| compound | space group | case | method | remark | result |
|---|---|---|---|---|---|
| TaWS3Se | Cm | sheet, 1 layer | rMS-RPBEl | - | electronic density of states near the Fermi level (within about 0.2 eV) 0.463 states/eV per atom |
| BaYF5 | C2/c | Eu substituting for Y, 1 in 4 | PBEsol | - | unit-cell parameter a 4.402 angstrom; b-axis length 16.13 angstrom; unit cell dimension c 5.855 angstrom; mean distance between the dopant and its 8 nearest neighbours 2.315 angstrom; ΔV_atom/V_atom 0.966 % |
| NiLaO3 | R-3c, No. 167 | Hf_La center, 1/8 substitution | HSE06 | doubtful: it includes the strain energy of another functional's geometry | substitutional energy -0.41 eV |
| SrMg2PtIn | I4mm | neutral In-on-Pt antisite, 25-atom cell, from the pure elements | r²SCAN | - | E_f 1.35 eV |
| LaBaNO | R3m, No. 160 | - | PBEsol | - | unit-cell parameter a 3.775 angstrom; unit cell dimension c 18.84 angstrom |
| (010)-oriented GaIn2Sc2N5 surface | Immm, No. 71 | t_film = 9.1 Å | optB88-vdW | - | E_vac − E_VBM 4.48 eV |
| In3ZnSr4 | P4/mmm, No. 123 | - | PBEsol | - | min. optical phonon freq. at Γ (imag. as negative) 45.39 cm⁻¹ |
| Pd3Ni2Fe3 | Cmmm, No. 65 | - | PBEsol | - | mixing enthalpy with respect to Cmmm Fe3Pd5 and Cmmm Fe3Ni5 28.40 meV atom⁻¹ |
| CdK2Cs2P2 | R-3m, No. 166 | - | SOGGA | - | harmonic mean of the directional hole effective masses 1.390 m_0 |
| Cu5Ta | P4/mmm, No. 123 | - | r²SCAN | - | electronic density of states near the Fermi level (within about 0.2 eV) 0.488 states/eV per atom |
| AlGaSeS | P3m1, No. 156 | - | rVV10 | - | harmonic mean of the directional hole effective masses 0.375 m_0; shear modulus (VRH average) 17.82 GPa; Hill-averaged Young's modulus 45.28 GPa; elastic constant C11 97.57 GPa; elastic constant C12 26.68 GPa |
| (001)-oriented Mn4UP2 surface | P4_2/mnm, No. 136 | t_film = 3.6 Å | PBEsol | doubtful | net magnetic moment μ 0.52 μ_B/atom |